* zinc-blende SiC, nearest-neighbor N_C–v_Si pair, 3C polytype, charge -1, C3v symmetry, atom: the defect's N, with 3 Si as neighbours: RPBE at r2SCAN's lattice ω_E (stiffest axis, all other atoms clamped) 733 cm^-1
* hexagonal BN, nearest-neighbor C_B–C_B pair, at the measured lattice, charge +1, C2v symmetry, atom: the other of the defect's two C, with 3 N as neighbours: r2SCAN ω_E (stiffest axis, all other atoms clamped) 1171 cm^-1, second-highest vibrational wavenumber from the single-atom partial Hessian (all other atoms frozen) 1162 cm^-1, Einstein-oscillator wavenumber ν̃_E for one atom vibrating along its axis of smallest force constant in an otherwise rigid lattice 438 cm^-1
* m-HfO₂, nearest-neighbor Nb_Hf–Si_Hf pair, charge -1, C1 symmetry, atom: the defect's Si, with 5 O as neighbours: HSE06 at r2SCAN's lattice ω_E (stiffest axis, all other atoms clamped) 557 cm^-1
* ZB InP, nearest-neighbor Be_In–Mg_In pair, charge 0, Cs symmetry, atom: the defect's Mg, with 3 P as neighbours: r2SCAN (remark: the defect has a further local mode, which wasn't calculated; further local modes may be missing) ω_E (stiffest axis, all other atoms clamped) 313 cm^-1, second-highest vibrational wavenumber from the single-atom partial Hessian (all other atoms frozen) 294 cm^-1, Einstein-oscillator wavenumber ν̃_E for one atom vibrating along its axis of smallest force constant in an otherwise rigid lattice 136 cm^-1